Calculated properties

r2SCAN predicts that Sn3ZnIr2Ca2 (space group Cm) has a computed band gap of 0.00 eV.
HSE06 predicts that YCd2SbO6 (space group R3) has a computed band gap of 3.51 eV.
HSE06 predicts that MoCu6O8 (space group Pm-3) has a computed band gap of 2.52 eV.
HSE06 predicts that PuLi2Na3O6 (space group C2/m) has a computed band gap of 3.33 eV.
HSE06 predicts that Zn3PBr2F (space group Pm) has a computed band gap of 2.80 eV.
HSE06 gives SnCdLi2Br6 (space group R3) a computed band gap of 3.35 eV.
HSE06 gives SrCa2Sn3Te6 (space group C2/m) a computed band gap of 1.56 eV.
HSE06 gives AlSrLiSb2 (space group P3m1) a computed band gap of 0.44 eV.
r2SCAN gives InAlS3 (space group P61) a computed band gap of 2.90 eV.
r2SCAN gives Al7AuSr2 (space group P4mm) a computed band gap of 0.00 eV.
HSE06 gives NaBeVO4 (space group I-4) a computed band gap of 5.28 eV.
r2SCAN gives RhCaSrBa2 (space group P4/mmm) a computed band gap of 0.00 eV.
HSE06 predicts that VAs3O9 (space group Cc) has a computed band gap of 3.38 eV.
r2SCAN predicts that ZnVTi2 (space group P4/mmm) has a computed band gap of 0.00 eV.
r2SCAN predicts that Cu2KCs3F9 (space group P-3m1) has a computed band gap of 0.53 eV.
HSE06 gives SnCdSbP (space group Cc) a computed band gap of 0.59 eV.